derived from our DFT code (r2SCAN) and from the RPA on formation and cohesion (on PBEsol's orbitals) gives TiRuP (P-62m) a RPA correction to the DFT formation energy of 0.07 eV atom⁻¹.

derived from VASP (r2SCAN) and from the RPA on formation and cohesion (on r2SCAN's orbitals) gives NbN (niobium nitride) (Fm-3m) a RPA correction to the DFT formation energy of 0.06 eV atom⁻¹.

derived from VASP (r2SCAN) and from the RPA on formation and cohesion (on r2SCAN's orbitals) predicts that SrN2 (strontium diazenide) (I4/mmm) has a RPA correction to the DFT formation energy of 0.17 eV atom⁻¹.

derived from our DFT code (r2SCAN) and from the RPA on formation and cohesion (on PBEsol's orbitals) gives hexagonal lanthanum bromide a RPA correction to the DFT formation energy of 0.09 eV atom⁻¹.

derived from our DFT code (r2SCAN) and from the RPA on formation and cohesion (on PBEsol's orbitals) predicts that LaBi (lanthanum bismuthide) (Fm-3m) has a RPA correction to the DFT formation energy of 0.15 eV atom⁻¹.